When cleavage along a (10-10) plane doped with Cr at Ta sites in hexagonal tantalum nitride (TaN) (space group P-6m2) (WC structure type, 2.95 Cr/nm² = 1 per 4 primitive 2D cells, no net cell charge, interplanar spacing at the cut 1.70 Å, terminations N and Ta on the two faces) is calculated with DFT-r2SCAN (remark: not checked against measurements; r2SCAN probably overstates the clean faces' magnetism; the clean faces are a reconstruction, which may need heat to form), the segregation energy per Cr atom from the bulk to the relaxed fracture surface (negative for an embrittler) is -0.42 eV, the relative change in relaxed work of separation with respect to the pure crystal is -4.8 % and the relaxed cleavage energy (sum over both faces) is 3.97 J m-2.
When intergranular diffusion of O along the Σ5 (310)[001] symmetrical tilt boundary in fcc Ir is calculated with DFT-PBEsol (remark: the same calculation in r2SCAN missed its lab check), the Em of interstitial O along [001] is 1.39 eV and the Em of interstitial O along [1-30] is 0.92 eV.
When a pair made of a germanium dopant on a gallium site and a vacancy on the nitrogen sublattice in wurtzite gallium nitride (space group P63mc) (charge state +1, total spin 1/2, approximate point group C3v) is calculated with r2SCAN on HSE06 geometries, the summed spin population Σρ(Ga) is 0.31 electrons, the summed spin population Σρ(Ge) is 0.30 electrons and the summed spin population Σρ(N) is 0.39 electrons.
We ran DFT-HSE06 on Nb on Sn's site next to Zn on Sn's site in rutile SnO2 (space group P42/mnm) (charge +1, spin 1, about C1 symmetry, nucleus: Sn with 6 O at 2.02 to 2.21 Å, 3.69 Å from the atom with the most spin) (remark: the isotropic part lacks core polarization) and found that its smallest-magnitude ¹¹⁹Sn A-tensor principal component is 54.9 MHz, its A(¹¹⁹Sn) principal value (middle in magnitude) is 57.6 MHz and its tin-119 hyperfine tensor eigenvalue with the largest absolute value is 65.5 MHz.